c-Si, Au_Si-Sn_Si complex, charge 0, spin 1/2, about Cs symmetry, nucleus: Si with 3 Si at 2.32 to 2.37 Å and 1 Au at 2.40 Å, with the most spin, mean of 2 alike by HSE06 hybrid DFT (remark: the isotropic part lacks core polarization) -> smallest-magnitude principal value of the ²⁹Si hyperfine tensor -66.7 MHz, ²⁹Si hyperfine parameter A2 (principal values ordered by magnitude) -67.8 MHz, ²⁹Si principal hyperfine coupling constant of largest magnitude -140 MHz
4H-SiC [P63mc], S on Si's site, 4H polytype, charge -1, spin 1/2, on the quasi-cubic site of Si, about Cs symmetry, nucleus: Si with 4 C at 1.88 to 1.89 Å, 3.47 Å from the atom with the most spin, mean of 2 alike by HSE06 hybrid DFT (remark: rough, as it's sensitive to the k-mesh; the isotropic part lacks core polarization) -> smallest-magnitude principal value of the ²⁹Si hyperfine tensor -11.3 MHz, ²⁹Si hyperfine parameter A2 (principal values ordered by magnitude) -11.4 MHz, ²⁹Si principal hyperfine coupling constant of largest magnitude -12.0 MHz
HfZrO4 [Pc], Si on Hf's site next to Ta on Hf's site, polar orthorhombic phase, Hf and Zr in alternate (001) planes, charge 0, spin 1/2, about C1 symmetry, nucleus: Si with 4 O at 1.64 to 1.69 Å, part of the defect, 4.16 Å from the atom with the most spin by HSE06 hybrid DFT (remark: this charge is never the stable one; the isotropic part lacks core polarization) -> smallest-magnitude principal value of the ²⁹Si hyperfine tensor 0.15 MHz, ²⁹Si hyperfine parameter A2 (principal values ordered by magnitude) 0.18 MHz, ²⁹Si principal hyperfine coupling constant of largest magnitude -0.44 MHz
bixbyite Y2O3, Si_Y-Si_Y complex, charge +1, spin 1/2, on the Y site with 6 O at a mean 2.28 Å and the Y site with 6 O at a mean 2.28 Å, about C1 symmetry, nucleus: Si with 4 O at 1.65 to 1.70 Å, part of the defect, 3.63 Å from the atom with the most spin by HSE06 hybrid DFT (remark: this charge is never the stable one; the isotropic part lacks core polarization) -> smallest-magnitude principal value of the ²⁹Si hyperfine tensor -1.62 MHz, ²⁹Si hyperfine parameter A2 (principal values ordered by magnitude) -1.71 MHz, ²⁹Si principal hyperfine coupling constant of largest magnitude -2.15 MHz
zinc-blende Si0.5Ge0.5 [F-43m], B_Ge-F_i complex, an ordered alloy, charge -1, spin 1/2, about Cs symmetry, nucleus: Si with 4 Ge at 2.36 to 2.41 Å, 2.36 Å from the atom with the most spin, mean of 2 alike by HSE06 hybrid DFT (remark: this charge is never the stable one; probably depends on the cell's size; the isotropic part lacks core polarization) -> smallest-magnitude principal value of the ²⁹Si hyperfine tensor -73.2 MHz, ²⁹Si hyperfine parameter A2 (principal values ordered by magnitude) -73.8 MHz, ²⁹Si principal hyperfine coupling constant of largest magnitude -82.6 MHz
alpha-quartz SiO2 [P3221], Al on Si's site next to Zr on Si's site, charge 0, spin 1/2, about C1 symmetry, nucleus: Si with 4 O at 1.60 to 1.62 Å, 4.78 Å from the atom with the most spin by HSE06 hybrid DFT (remark: HSE06, which gave the structure, may spread the hole too far; the isotropic part lacks core polarization) -> smallest-magnitude principal value of the ²⁹Si hyperfine tensor 0.39 MHz, ²⁹Si hyperfine parameter A2 (principal values ordered by magnitude) 0.74 MHz, ²⁹Si principal hyperfine coupling constant of largest magnitude 0.79 MHz
ZrSiO4 [I41/amd], P on Si's site next to a vacancy of Zr, charge 0, spin 1/2, about C1 symmetry, nucleus: Si with 4 O at 1.60 to 1.70 Å, 1.7 Å from the atom with the most spin by HSE06 hybrid DFT (remark: this charge is never the stable one; the isotropic part lacks core polarization) -> smallest-magnitude principal value of the ²⁹Si hyperfine tensor 30.9 MHz, ²⁹Si hyperfine parameter A2 (principal values ordered by magnitude) 33.6 MHz, ²⁹Si principal hyperfine coupling constant of largest magnitude 34.4 MHz
hafnon (HfSiO4), Si_Hf-Ti_Hf complex, charge -1, spin 1/2, about Cs symmetry, nucleus: Si with 5 O at 1.69 to 1.94 Å and 1 Si at 2.55 Å, part of the defect, 3.31 Å from the atom with the most spin by HSE06 hybrid DFT (remark: the isotropic part lacks core polarization) -> smallest-magnitude principal value of the ²⁹Si hyperfine tensor -2.82 MHz, ²⁹Si hyperfine parameter A2 (principal values ordered by magnitude) -3.20 MHz, ²⁹Si principal hyperfine coupling constant of largest magnitude -5.29 MHz